First-principles data

crystal  symmetry  case  method  remark  result
amorphous SiO2 surface with 4.1 OH groups per nm²  -  band of the Si-O stretch of OH bonded to Si (mixed with the motion of the slab's own bonds; the lower in wavenumber of 2 such; one mode per cell) at the reacting site before the step O-H* + SiHCl3 → O-SiHCl2* + HCl, 1.5 nm² cell  r²SCAN+rVV10  one small patch, and a learned potential made the glass; less sure, as it couples to atoms that were held  relative contribution of the named vibration to the band 60 %
aqueous conversion of [Cu(C4H5NO4)(H2O)]⁻ (distorted T-shaped, singlet, ligand bound by 1 amine N and 1 carboxyl O) to [Cu(C4H5NO4)]⁻ (T-shaped, singlet, ligand bound by 1 amine N and 2 carboxyl O)  -  balanced by liquid water; ligand, in any protonation state: iminodiacetate  ωB97M-V/SMD//B3LYP-D4 with no outer waters  not checked against measurements  change in standard Gibbs free energy at 25 °C -1.8 kJ mol⁻¹
OH-terminated amorphous Al2O3 (7.2 OH nm⁻²)  -  reaction O-H* + MoF6 → O-MoF5* + HF at a full inhibitor layer of bis(dimethylamino)dimethylsilane (bound by SiMe2(NMe2)2 + H* → SiC4H12N* + C2H7N; 1.8 per nm²), 1.11 nm² cell  optB88-vdW//r²SCAN+rVV10  not checked against measurements; one patch of a glass that a learned potential made; the slab has a lower form; the top may be a constrained point on the way into the layer  ETS relative to the separated reactants -0.16 eV; shift of the transition-state energy by the inhibitor, inhibited less uninhibited surface, each at its best site 0.78 eV
OH-terminated amorphous HfO2 (6.7 OH nm⁻²)  -  tetrakis(dimethylamido)hafnium adsorbed on a full inhibitor layer of 3-hexyne (bound by hexyne + H* → C6H11*; 2.5 per nm²), 1.19 nm² cell  ωB97M-V//r²SCAN+rVV10  not checked against measurements; one patch of a glass that a learned potential made  energy change on adsorption of the intact molecule (negative if bound) -0.86 eV
bare tungsten(110)  -  (cyclopentadienyl)tris(dimethylamido)hafnium adsorbed on a full inhibitor layer of trichloro(propyl)silane (bound by Si(nPr)Cl3 → SiC3H7* + 3 Cl*; 1.3 per nm²), less one molecule per cell,, 1.48 nm² cell  transition-state theory on optB88-vdW//r²SCAN+rVV10  not checked against measurements; the inhibitors move aside, over an unknown barrier; with estimated vibrations  Arrhenius activation energy Ea,des for desorption of the intact molecule, T = 250 °C 2.79 eV; log10 of the molecular desorption rate constant in s⁻¹ at 150 °C -9.3; log10 of the molecular desorption rate constant in s⁻¹ at 250 °C -2.9; log10 of the molecular desorption rate constant in s⁻¹ at 350 °C 1.4
dissociation of AsI⁺ into As and I⁺ in the gas phase  -  -  ωB97M-V//ωB97X-D3(BJ)  not checked against measurements  energy change on dissociation at 0 K 3.90 eV
a-InGaZnO4 (low density, 4.75 g/cc)  -  O atom (bonded to 1 In and 2 Ga; to 1 In, 1 Ga and 1 Zn without the defect; 1.76 Å from the defect) at an O vacancy (charge 0; the missing O was bonded to 2 In, 1 Ga and 1 Zn; nearest metals Ga at 2.0 Å, Zn at 2.5 Å, In at 2.6 Å, In at 2.9 Å and Zn at 3.3 Å)  r2SCAN  not checked against measurements; a learned potential made the glass; with the core hole its sign may differ  initial-state O 1s core-level binding energy shift relative to the O average in the defect-free film 0.26 eV; initial-state ΔBE(O 1s) vs. the same atom without the defect 0.01 eV
elementary step SiH3F* → SiH2F* + H* on the Si-terminated (011) surface of IrSi (axes b < a < c)  -  -  rev-vdW-DF2  it probably has a faster way to split; DFT didn't follow the whole path; the saddle is mainly another motion than the bond's breaking  TS Si···H distance (bond cleavage) 1.53 angstrom; absolute value of the transition-state imaginary frequency, frozen slab 24 cm⁻¹; Q_ads^TS (Bader, net) 0.02 e; zero-point energy correction to the forward activation energy -0.01 eV
stack of monoclinic HfO2(010) between TiN(001) electrodes with 7.5 more O per nm²  -  interface 2  HSE06  one small model of the interface; this method failed its lab check on electron barriers  hole injection barrier from the electrode Fermi level into the oxide valence band 3.45 eV
wurtzite AlN  P63mc  C-vacancy pair (C_N–V_N), charge +3, spin 1/2, about Cs symmetry, nucleus: Al with 3 N at 1.87 to 1.88 Å and 1 C at 2.08 Å, 2.08 Å from the atom with the most spin, mean of 2 alike  PBEsol on HSE06 geometries  the isotropic part lacks core polarization  a_iso(²⁷Al) 12.5 MHz; axial hyperfine coupling constant b of ²⁷Al with A∥ = a + 2b 9.80 MHz
the reaction SiCl2F* → SiClF* + Cl* on Si-terminated tetragonal MoSi2(112)  -  -  harmonic transition-state theory on r²SCAN+rVV10//rev-vdW-DF2  the same calculation in rev-vdW-DF2 missed its lab check on barriers; the saddle has no imaginary mode on a rigid slab  log10(kf/s⁻¹) at 200 °C 10.3; log10(kf/s⁻¹) at 300 °C 10.7; log10(kf/s⁻¹) at 400 °C 10.9; log10 of the reverse rate coefficient in s⁻¹ per surface site at 300 °C, for unit coverages of the reacting species 8.3
Cu2O(100) with a bridging OH density of 5.6 nm⁻², as a model of the native oxide on Cu  -  reaction O-H* + Ru(cymene)(chd) → O-Ru(cymene)(chd·H)* (Ru(cymene)(chd) = (1,3-cyclohexadiene)(p-cymene)ruthenium), 1.43 nm² cell  r²SCAN+rVV10  this method missed its lab check on barriers; a lower path may exist; crowded by its periodic images  activation barrier from the adsorbed state 1.29 eV
O interstitial in amorphous Ga-Zn-O (Ga:Zn = 1:2)  -  at a site where it rests at charge 0 as a peroxide ion, with O bonded to Ga at 1.95 Å, Zn at 2.07 Å, Zn at 2.25 Å, and O bonded to Zn at 2.07 Å, Zn at 2.09 Å  r2SCAN  a learned potential made the glass; not checked against measurements, and a related check on crystals missed; a single hole may be bound too weakly; one site in one model  Ec − ε(−/0) 1.32 eV; Ec − ε(2−/−) 1.14 eV; ε(−/0) − Ev 0.22 eV; ε(2−/−) − Ev 0.40 eV
bare copper(111)  -  reaction Mo(NMe2)4 → C8H23MoN4* + H* (by C-H scission; Mo(NMe2)4 = tetrakis(dimethylamido)molybdenum), 0.88 nm² cell, gas at 10 Pa  transition-state theory on r²SCAN+rVV10  this method missed its lab check on sticking probabilities; assumes that the H is carried off; crowded by its periodic images; with estimated vibrations  log10 of the site-normalised net rate (s⁻¹) at 150 °C, parallel reactions not considered 4.2; log10 of the site-normalised net rate (s⁻¹) at 250 °C, parallel reactions not considered 4.1; log10 of the site-normalised net rate (s⁻¹) at 350 °C, parallel reactions not considered 4.1; log10 of the site-normalised net rate (s⁻¹) at 450 °C, parallel reactions not considered 3.8
hydrogenated amorphous silicon carbonitride (a-SiCN:H, 39 at.% H, Si36N22C28H54 cell)  -  reaction Si-CH3 + CH3OH → Si-OCH3 + CH4 of one molecule with one Si-CH3 bond, at the bond with the lowest transition state found  r²SCAN on r²SCAN+rVV10 geometries  barely checked against measurements; the glass is a bond-switching model; probably about 0.2 eV too low, to judge by coupled cluster on molecules  activation barrier ΔE‡ referenced to the molecule's most stable precursor state at the bond 1.73 eV
bare (100) face of TiN  -  reaction MeSO3H → O3SMe* + H* (by O-H scission, with the H going to the surface's N; MeSO3H = methanesulfonic acid), 1.16 nm² cell  r²SCAN+rVV10  not checked against measurements; its electronic state is in doubt  reaction energy before product desorption, relative to the separated reactants -2.48 eV
amorphous WO3 with 4.1 OH per nm² (a model of tungsten's native oxide)  -  reaction O-H* + Hf(OiPr)4 → O-Hf(OiPr)3* + iPrOH (Hf(OiPr)4 = tetraisopropoxohafnium), 1.46 nm² cell, gas at 10 Pa  transition-state theory on HSE06-D3(BJ)//r²SCAN+rVV10  r2SCAN+rVV10 missed its lab check on sticking probabilities; an upper limit; no saddle was found; one patch of a glass that a learned potential made; other bonds change too  log10 of the site-normalised net rate (s⁻¹) at 150 °C, parallel reactions not considered 4.1; log10 of the site-normalised net rate (s⁻¹) at 250 °C, parallel reactions not considered 4.1; log10 of the site-normalised net rate (s⁻¹) at 350 °C, parallel reactions not considered 4.0; log10 of the site-normalised net rate (s⁻¹) at 450 °C, parallel reactions not considered 4.0
AlSb  F-43m  hydrogen interstitial at an intrinsic-type stacking fault with (111) fault plane, charge +1  HSE06 on r²SCAN geometries  not checked against measurements  minimum segregation energy over sites in the planar fault, for the side of the polar fault on which the defect has the lower energy, negative if bound to the fault -0.032 eV
W segregated at the Σ5 (210)[001] symmetric tilt grain boundary in fcc Rh  -  one solute atom per 0.81 nm²  RPBE  only its sign in r2SCAN was checked against measurements  change in ideal work of separation per segregant atom, Rice-Wang thermodynamic model, segregant at its most favourable site on either fracture surface (negative if embrittling) -0.20 eV
reaction Al(CH3)(Cp)* → Al(Cp)* + CH3* on Al/Sc-terminated Al3Sc(111)  -  -  RPBE//rev-vdW-DF2  -  Ea from the adsorbed reactant 0.61 eV
NiO(acac)* → Ni(acac)* + O* on the Ni(111) surface  -  acac: acetylacetonate  rev-vdW-DF2  this method missed its lab check  Ea from the adsorbed reactant 0.34 eV
hcp Ru(0001) / C40 TaSi2(0001) junction  -  listed from the bottom up, matched at 3:1 surface cells, strained by up to 1%, close-packed rows parallel  r²SCAN + Landauer transport  this method missed its lab check on sharp joins of pure metals; an idealized interface  area-normalized resistance 3.27 fΩ m²; mean electron reflectance for upward incidence from the lower Ru 88.1 %; R̄ for electrons incident from the upper TaSi2 41.7 %; area-normalized Landauer conductance 0.1985 ×10¹⁵ S/m²
through-layer Se divacancy on neighbouring sites of the two faces of free-standing single-layer 1T-ZrSe2  -  -  rev-vdW-DF2  depends on the cell's size; the same atoms are lower as another defect; its spin or shape changed in this method; not checked against measurements  uncharged defect formation energy with solid selenium as the reservoir 5.11 eV; formation energy of the neutral defect under Zr-rich conditions 1.21 eV; formation energy of the neutral defect under Se-rich conditions 5.11 eV
In2O3 in the amorphous phase  -  O atom (bonded to 4 In; 3.45 Å from the defect) at interstitial H (charge -1; as a hydroxyl; nearest metals In at 2.7 Å, In at 2.9 Å, In at 2.9 Å, In at 3.0 Å and In at 3.2 Å)  LAK on r²SCAN geometries  such values missed their lab check; a learned potential made the glass; the structure isn't a minimum in HSE06; it may ionize in a larger cell; metals trap two of the electrons, and in HSE06 such forms are almost never as stable as charge +1; includes a lasting rearrangement of the glass  C_Q(¹⁷O) 2.51 MHz